Computed values

* clean Si(001)-(2×1) surface, band of the symmetric Si-H stretch of SiH2 bonded to two Ge (one mode per cell) at the reacting site after the step SiH2(g) → SiH2* (at neighbouring atoms of two dimers in one row (bare Ge and bare Ge)), 2.4 nm² cell: DFT-PBEsol (remark: the product may have lower forms) average length of the stretching bonds 1.507 Å
* hexagonal GaN, substitutional Sr on the Ga site, in the growth that favours it most, with chemical potentials relative to the elements of -1.27 eV for Sr and -0.27 eV for Ga: r²SCAN with HSE06 band edges (remark: not converged with the cell's size; not checked against measurements) E_f(q = +1, EF = E_VBM) 3.95 eV, E_f(q = -1, EF = E_VBM) 5.32 eV, midgap formation energy 3.72 eV
* Bi on S's site in free-standing monolayer 2H-MoS2: DFT-HSE06 (remark: such sites, shapes and spins missed their lab check) spin magnetic moment per supercell, charge state -1 0.0 μ_B, nearest-neighbor Bi–Mo distance in charge state -1 2.82 Å, Bader charge of Bi for the defect in charge state -1 0.25 e
* OH-terminated 4H-SiC(0001) (one OH per surface Si atom), reaction O-H* + MoCl5 → O-MoCl4* + HCl, 0.98 nm² cell, gas at 10 Pa: transition-state theory on optB88-vdW//r²SCAN+rVV10 (remark: r2SCAN+rVV10 missed its lab check on sticking probabilities; a higher saddle may lie on the way; on the hexagonally stacked one of this polytype's two terraces) common logarithm of the net per-site reaction rate in s⁻¹ at 150 °C, competition from other reactions ignored -3.4, common logarithm of the net per-site reaction rate in s⁻¹ at 250 °C, competition from other reactions ignored -3.2, common logarithm of the net per-site reaction rate in s⁻¹ at 350 °C, competition from other reactions ignored -3.1, common logarithm of the net per-site reaction rate in s⁻¹ at 450 °C, competition from other reactions ignored -2.9
* O⁺ fragment ion production via e⁻ + ClCO → CCl + O⁺ + 2e⁻ in the gas phase: r²SCAN-D4//ωB97X-D3(BJ) (remark: not checked against measurements) 0 K thermochemical limit for the reaction 21.09 eV
* MoOF2 on Mo(111): detailed balance with unit sticking on r²SCAN+rVV10//rev-vdW-DF2 (remark: the same calculation in rev-vdW-DF2 missed its lab check on binding energies) log10 of the rate constant for desorption in s⁻¹ at 200 °C -48.6, log10 of the rate constant for desorption in s⁻¹ at 300 °C -36.8, log10 of the rate constant for desorption in s⁻¹ at 400 °C -28.6
* C-type O3Sc2, vacancy-mediated Cl diffusion on the O sublattice, path: the lowest for long-range travel, charge +3: DFT-r2SCAN (remark: a rival form or path lies close; not checked against measurements) activation energy for migration under hydrostatic strain, volume change -1.5% 2.197 eV, activation energy for migration under hydrostatic strain, volume change +1.5% 2.072 eV, migration energy at -2% biaxial strain in the (001) plane for the most favorable orientation 2.215 eV, migration energy at +2% biaxial strain in the (001) plane for the most favorable orientation 1.885 eV, minimum hopping barrier among orientations at ε = -1% under uniaxial stress σ ∥ [110] 2.200 eV, minimum hopping barrier among orientations at ε = +1% under uniaxial stress σ ∥ [110] 1.987 eV
* CH2CHC(O)CHCHC* + O* -> CH2CHC(O)CHCC* + OH* on Rh (211): RPBE//rev-vdW-DF2 transition-state energy relative to the separately adsorbed reactants 1.44 eV
* [PtCl3(OH)3]²⁻(aq), octahedral, singlet: B3LYP-D4/C-PCM with 12 explicit outer waters average platinum–chlorine bond length 2.365 Å, average Pt–O(hydroxide) bond length 2.025 Å, count of donated hydrogen bonds to outer-sphere water 2, number of solute–outer water hydrogen bonds with the solute as acceptor 7
* m-ZrO2 (P21/c), clamped to the polar phase's (011) plane at +3% biaxial strain, in its own lowest orientation: r²SCAN+rVV10 mean atomic charge of Zr from Bader analysis 2.68 e, mean atomic charge of O from Bader analysis -1.34 e
* non-crystalline InGaZnO4 formed by cooling at 270 kelvin per picosecond, Zn atom (bonded to 4 O and 1 H; to 4 O without the defect; 1.97 Å from the defect) at interstitial H (charge -1; as H on metal; nearest metals Ga at 1.8 Å, Zn at 1.8 Å, Zn at 2.0 Å, Ga at 2.7 Å and In at 3.5 Å): DFT-r2SCAN (remark: not checked against measurements; a learned potential made the glass; usually not the lowest form at this charge; without the cell's charged background, about 0.2 eV higher per unit of positive charge; with the core hole its sign may differ) initial-state Zn 1s binding energy relative to the average for zinc in the defect-free film -0.26 eV, initial-state Zn 1s core-level binding energy shift relative to the same atom in the defect-free structure 0.01 eV
* clean RuAl(110) slab, O atom (bonded to C; one of 2 alike) of intact adsorbed W(CO)6, coverage 1.00 per nm²: r²SCAN+rVV10 (remark: at best metastable, as a reacted form is lower) length of the O–C bond 1.14 Å, height relative to the topmost heavy atom of the surface before adsorption 4.9 Å
* amorphous multicomponent oxide with In, Ga and Zn cations in a mole ratio of 2:2:1, O atom (bonded to 3 Ga at 1.86 to 1.96 Å), defect-free, quenched sample 5: DFT-r2SCAN (remark: such values missed their lab check; a learned potential made the glass) ¹⁷O C_Q -2.82 MHz, η (EFG) 0.27
* β-N4Si3, substitutional Ge on the N site, charge +1, on the N site with 3 Si at 1.73 Å, atom: Si with 3 N at 1.70 to 1.72 Å and 1 Ge at 2.19 Å, 2.2 Å from the defect: HSE06 ΔSCF on r²SCAN geometries (remark: such values missed their lab check; the frozen core may make Si's shifts 10 to 20% too large) Si 2p binding energy shift with respect to the pristine bulk -0.25 eV
* alpha-quartz SiO2 (P3221), Pd on Si's site: DFT-r2SCAN (remark: this charge state isn't settled) QTAIM charge of the Pd atom with the defect in the +1 charge state 1.57 e, QTAIM charge of the Pd atom with the defect in the -2 charge state 1.07 e
* gas-phase reaction Al(iPr-amd)I2 → AlHI2 + CH3CH(CH3)NC(CH3)NC(CH3)CH3, iPr-amd: N,N'-diisopropylacetamidinate: RPBE//PBE0-D3(BJ) (remark: the same calculation in ωB97M-V missed its lab check on main-group barriers; the saddle lies below the separated products; a bond opens before this saddle, over an unknown barrier) activation enthalpy at 298 K (one step) 173.2 kJ mol⁻¹
* H-covered Si0.5Ge0.5(001)-2×1, reaction H* + H* → H2(g) (recombinative desorption) at neighbouring atoms of two dimers in one row (Si-H and Si-H), 2.46 nm² cell: ωB97M-V//r²SCAN+rVV10 (remark: not checked against measurements; one random arrangement of the alloy) ΔE_rxn (separated products) 2.75 eV, surface reaction energy excluding product desorption 2.69 eV, ΔE_des of the gaseous product 0.06 eV
* H2SO4-assisted water attack on B(OH)2–OSi(OH)3 with B–O bond rupture in the aqueous phase (molecular model of borosilicate glass), 3 further explicit waters, etchant at 1 mol/L, its parts already together, associative path: ωB97M-V/C-PCM//B3LYP-D4 (remark: this method missed its lab check; in ωB97M-V/SMD it lies below a neighboring minimum, so is no barrier from that side) Gibbs energy ΔG at 25 °C of transition state 2 (2 hydrogen transfers) referenced to infinitely separated reactants 54.2 kJ mol⁻¹
* SnCl3(NH2)(g) dissociating to SnCl3(g) and NH2(g): PBE0-D3(BJ)//ωB97X-D3(BJ) (remark: not checked against measurements) bond dissociation energy at 0 K 2.88 eV
* gas-phase dissociative ionization e⁻ + Si(OH)2(OEt)2 → Si(OH)2(OEt)⁺ + OEt + 2 e⁻: PBE0-D3(BJ)//ωB97X-D3(BJ) (remark: not checked against measurements; a structure keeps a stray imaginary mode) 0 K thermochemical limit for the reaction 11.43 eV
* gaseous Ti(CF3)(OMe)3⁺, doublet, cation of: trimethoxo(trifluoromethyl)titanium: ωB97X-D3(BJ) Hirshfeld charge on Ti 0.73 e, Hirshfeld (stockholder) charge of the trifluoromethyl moiety 0.32 e, Hirshfeld q(OMe) per ligand -0.02 e, Ti Hirshfeld spin population 0.18, Hirshfeld spin population of the trifluoromethyl group 0.82, integrated Hirshfeld spin density on each methoxo ligand 0
* electron-impact cracking of CrO2(NH2)2 gas to CrO(NH2)2⁺ + O + 2e⁻: r²SCAN-D4//ωB97X-D3(BJ) (remark: not checked against measurements; the double hybrid and the other functionals disagree; a structure keeps a stray imaginary mode) 0 K thermochemical limit for the reaction 13.12 eV
* hexagonal Pd2Si (P-62m, No. 189), unsupported 0.32-nm-thick nanosheet with (11-20) faces, made, 5 atomic layers, unlike faces with the top one Pd-terminated and cut 0.44 Å above the next Pd layer: PBEsol on rescaled r²SCAN geometries (remark: this method missed its lab check on elements' work functions) average work function of the top and bottom surfaces 4.79 eV
* amorphous multicomponent oxide with In, Ga and Zn cations in a mole ratio of 1:2:1, O atom (neighbours Ga at 1.83 Å (which has 4 O), Ga at 1.86 Å (5 O), In at 2.13 Å (5 O)), defect-free, quenched sample 3, 1 eV broadening, energy scale calibrated to ZnO's measured peak: r²SCAN with half a core hole (remark: not checked against measurements; a learned potential made the glass) O K-edge XAS peak cross-section (1st of 2 peaks) 1.09 Mb, maximum cross-section σ_max of O K-edge absorption peak 2 of 2 1.21 Mb